DFT results

Crystal; Space group; Case; Method; Remark; Result
tetragonal NpAsS(100); P4/nmm; 7.6 Å film; GGA-PBEsol; -; WF 3.8 eV
cubic PbRa2TeO6; Fm-3m; -; HSE; -; electron effective mass m* 0.36 m₀
trigonal AlCo2Si2; P-3m1; As_Co, 8.33% As; MS-PBEl; -; N(E) within ~0.4 eV of EF 0.276 states/eV per atom
orthorhombic Ni2Co2TaZr; Imm2; -; BEEF-vdW; -; V/N 13 Å³/atom
triclinic ordered Ta0.5Nb0.5As0.5P0.5; P1; Si_P (next to 2 Nb and 4 Ta), 1 in 12; HSE; -; calculated HOMO-LUMO gap 0.000 eV
monoclinic Li2MgSiSe3S; Cm; -; GGA-PBEsol; -; "isotropic aggregate VS 2.218 km/s; θD from the mean sound velocity 263.4 K"
hexagonal In2Rh; P-62m; -; GGA-PBEsol; without LO-TO splitting; highest-frequency Γ mode without LO–TO splitting 194 cm-1
cubic NiRh7; Fm-3m; Zn_Ni, 1 in 4; GGA-PBEsol; -; "N(E) within ~0.4 eV of EF 1.357 states/eV per atom; spin polarisation in the vicinity of the Fermi level -4.40 %; net spin magnetisation per cell 6.905 Bohr magnetons; max. atomic spin moment ms 0.883 Bohr magnetons"
hexagonal Y2CuGeBi; P63/mmc; neutral Vac_Cu, 30-atom cell, from the pure elements; r²SCAN; -; formation energy E_f 0.8 eV
TaMnRuGa; F-43m; neutral Ta vacancy, 32-atom cell; GAM; -; "N(E) within ~0.4 eV of EF 0.736 states/eV per atom; spin polarisation in the vicinity of the Fermi level -25.76 %; net spin magnetisation per cell 20.95 Bohr magnetons; max. atomic spin moment ms 3.623 Bohr magnetons"
ZrSnS2Se2; Pmn21; -; PET-OMat-S+D3(BJ) (machine-learned potential); -; formation energy -0.9 eV atom⁻¹
monoclinic ordered Ta0.75Nb0.25P; Cm; -; PET-OMAD-S (machine-learned potential); -; bulk modulus 166 GPa
orthorhombic Al2MgBaSi(010); Imm2; 9.2 Å film; SCAN+rVV10; -; WF 3.4 eV
tetragonal Pt5Co3(110); P4/mmm; 7.6 Å film; r²SCAN; -; total magnetic moment per atom 1.0 μB per atom
triclinic AlGaMgSeS2Te; P1; -; HSE; -; "Voigt–Reuss–Hill shear modulus 21.05 GPa; E_VRH 53.70 GPa; ΔE_mix vs. P1 MgGaAlSe3Te and P1 MgGaAlS3Te 2.311 meV per atom; Poisson's ratio (Voigt–Reuss–Hill average) 0.275; polycrystalline longitudinal sound velocity 4.317 km/s; isotropic aggregate VS 2.404 km/s"
tetragonal CoSr2O2Cl2; I4/mmm; Al_Co, 1 in 5; HSE; doubtful: the run may have ended in a false, metastable or unconverged electronic or spin state; N(E) within ~0.4 eV of EF 0.060 states/eV per atom